DFT-LDA run on TiPtAg (P2/m) finished: near-Fermi-level density of states (DOS, window half-width ≈ 0.4 eV) = 1.159 states/eV per atom, spin polarisation near the Fermi level = 8.00 %, max. atomic spin moment m_s = 0.372 Bohr magnetons
PBEsol+SOC run on Hf3VS4Se4 (Pm), P(Se) (site 3 of 4), 25% P finished: near-Fermi-level density of states (DOS, window half-width ≈ 0.4 eV) = 0.294 states/eV per atom, total magnetization of the cell = 0.166 Bohr magnetons, max. atomic spin moment m_s = 0.205 Bohr magnetons, largest magnitude of the atomic orbital moment μ_L = 0.001 Bohr magnetons
r2SCAN+SOC run on Ti3InAl2 (P4/mmm), vanadium at the Ti position (next to 8 Al and 4 Ti), 1 in 12 finished: near-Fermi-level density of states (DOS, window half-width ≈ 0.4 eV) = 0.749 states/eV per atom
r2SCAN meta-GGA run on Ir3NiSi2 (Pmc21), Ga substituting for Si (next to 9 Ir and 1 Ni), 1 in 8 finished: near-Fermi-level density of states (DOS, window half-width ≈ 0.4 eV) = 0.554 states/eV per atom
r2SCAN+SOC run on Hf6Zr2Mn (P-62m), neutral V(Hf) (14-fold site), 27-atom cell finished: near-Fermi-level density of states (DOS, window half-width ≈ 0.4 eV) = 1.121 states/eV per atom
HSE06 hybrid DFT run on Ta2MoCo8Ni (P3m1), neutral V(Ta) (next to 10 Co, 3 Ni and 3 Ta), 36-atom cell finished: near-Fermi-level density of states (DOS, window half-width ≈ 0.4 eV) = 0.441 states/eV per atom, spin polarisation near the Fermi level = -13.10 %, total magnetization of the cell = 46.82 Bohr magnetons, max. atomic spin moment m_s = 2.234 Bohr magnetons
r2SCAN meta-GGA run on TiNbCo8Cu2 (Cm) (remark: doubtful) finished: near-Fermi-level density of states (DOS, window half-width ≈ 0.4 eV) = 0.962 states/eV per atom, spin polarisation near the Fermi level = -44.96 %, max. atomic spin moment m_s = 1.946 Bohr magnetons
r2SCAN meta-GGA run on fluorite-type PtSn2, Zn(Pt), 1 in 8 (remark: doubtful) finished: near-Fermi-level density of states (DOS, window half-width ≈ 0.4 eV) = 0.360 states/eV per atom
DFT-LDA run on MnCoSb (Fm-3m), Ge(Sb) (site 1 of 2), 1 in 8 finished: near-Fermi-level density of states (DOS, window half-width ≈ 0.4 eV) = 0.527 states/eV per atom, spin polarisation near the Fermi level = 8.98 %, total magnetization of the cell = 28.98 Bohr magnetons, max. atomic spin moment m_s = 3.347 Bohr magnetons
GGA-PBEsol run on Hf6C3N2O (P-1), neutral V(N), 36-atom cell finished: near-Fermi-level density of states (DOS, window half-width ≈ 0.4 eV) = 0.248 states/eV per atom
r2SCAN meta-GGA run on HfPdSi (P21/m) finished: near-Fermi-level density of states (DOS, window half-width ≈ 0.4 eV) = 0.281 states/eV per atom
GGA-PBEsol run on Ta3W2Mo (Cmmm) finished: near-Fermi-level density of states (DOS, window half-width ≈ 0.4 eV) = 0.736 states/eV per atom, G_Hill = 81.81 GPa, VRH-averaged elastic modulus E = 222.0 GPa, Voigt-Reuss-Hill Poisson ratio ν_VRH = 0.356
rVV10 run on Pd3Se4 (R-3m), P(Se) (site 1 of 2), 1 in 16 finished: near-Fermi-level density of states (DOS, window half-width ≈ 0.4 eV) = 0.484 states/eV per atom
HSE06 hybrid DFT run on Hf7Nb12Mo2W7C21 (P1), close pair finished: near-Fermi-level density of states (DOS, window half-width ≈ 0.4 eV) = 0.196 states/eV per atom
HISS run on TaW3S5Se3 (P1), neutral V(Se) (site 1 of 3), 24-atom cell finished: near-Fermi-level density of states (DOS, window half-width ≈ 0.4 eV) = 0.184 states/eV per atom
rev-vdW-DF2 run on Ti2NbSn (P4/mmm), neutral Ti(Sn), 32-atom cell finished: near-Fermi-level density of states (DOS, window half-width ≈ 0.4 eV) = 1.028 states/eV per atom
TASK run on Mn2Ga (I4/mmm) finished: near-Fermi-level density of states (DOS, window half-width ≈ 0.4 eV) = 0.876 states/eV per atom
GGA-PBEsol run on Pd6NiAg (P4/mmm), neutral V(Ag), 32-atom cell finished: near-Fermi-level density of states (DOS, window half-width ≈ 0.4 eV) = 1.387 states/eV per atom, spin polarisation near the Fermi level = -28.56 %, total magnetization of the cell = 6.956 Bohr magnetons, max. atomic spin moment m_s = 0.879 Bohr magnetons
r2SCAN+rVV10 run on PdCu3 (P63/mmc), neutral N interstitial, 24-atom cell finished: near-Fermi-level density of states (DOS, window half-width ≈ 0.4 eV) = 0.317 states/eV per atom
r2SCAN meta-GGA run on HfV2WN2 (P4mm) finished: near-Fermi-level density of states (DOS, window half-width ≈ 0.4 eV) = 0.512 states/eV per atom
TASK run on Al3C (R-3m) finished: near-Fermi-level density of states (DOS, window half-width ≈ 0.4 eV) = 0.211 states/eV per atom
GGA-PBEsol run on PtAg3 (Pm-3m), Sb(Ag), 1 in 24 finished: near-Fermi-level density of states (DOS, window half-width ≈ 0.4 eV) = 0.277 states/eV per atom
GGA-PBEsol run on Ca3Ni4Si4 (I-43m), neutral V(Ca), 33-atom cell finished: near-Fermi-level density of states (DOS, window half-width ≈ 0.4 eV) = 0.530 states/eV per atom
SCAN+rVV10 run on MgLa2CBi (P4/mmm) (remark: doubtful) finished: near-Fermi-level density of states (DOS, window half-width ≈ 0.4 eV) = 0.454 states/eV per atom